Computed values

langbeinite-type Cs<sub>2</sub>Mg<sub>2</sub>O<sub>12</sub>W<sub>3</sub> by DFT (r2SCAN) → magnetic moment 0.0 μB/atom
lanthanum rhodium silicide (La<sub>2</sub>RhSi) [Amm2] by DFT (r2SCAN) → magnetic moment 0.0 μB/atom
BaMg2Sb2 [P-3m1] by r²SCAN+rVV10 → magnetic moment 0.0 μB/atom
bismuth copper oxyselenide [P4/nmm] by r²SCAN+rVV10 → magnetic moment 0.0 μB/atom
defect chalcopyrite mercury gallium selenide [I-4] by HSE06+D3 → magnetic moment 0.0 μB/atom
platinum lead phosphide (Pt<sub>6</sub>Pb<sub>2</sub>P) [I4/mmm] by DFT (r2SCAN) → magnetic moment 0.0 μB/atom
Nb<sub>3</sub>Sn<sub>7</sub> intermetallic [P-1] by r²SCAN+rVV10 → magnetic moment 0.0 μB/atom
La2Tl [P63/mmc] by DFT-PBE → magnetic moment 0.1 μB/atom
barium tantalum oxide (Ba<sub>3</sub>Ta<sub>2</sub>O<sub>7</sub>) [I4/mmm] by DFT (r2SCAN) → magnetic moment 0.0 μB/atom
Cu<sub>2</sub>SiTe<sub>4</sub>Zn [I-42m] by HSE06+D3 → magnetic moment 0.0 μB/atom
Mg<sub>4</sub>Cu<sub>3</sub>Bi<sub>4</sub> intermetallic [P-4m2] by DFT (r2SCAN) → magnetic moment 0.0 μB/atom
calcium iridium boride (Ca<sub>2</sub>IrB) [P-3m1] by DFT (r2SCAN) → magnetic moment 0.0 μB/atom